Simulation summary

r2SCAN meta-GGA run on amorphous SiO2/predominantly crystalline HfO2 with an oxide layer of 50% indium and 50% lanthanum at 10.9×10¹⁴ cations/cm² (remark: a learned potential made the glass; this method failed its lab check) finished: threshold shift = -0.712 V, added thickness = 3.984 Å, energy per cation from its crystalline oxide = -0.091 eV
r2SCAN meta-GGA run on amorphous SiO2/largely crystalline HfO2 with an oxide layer whose cations are 50% Pr and 50% W (remark: a learned potential made the glass) finished: threshold shift = -0.408 V, added thickness = 3.567 Å, energy per cation from its crystalline oxide = -0.284 eV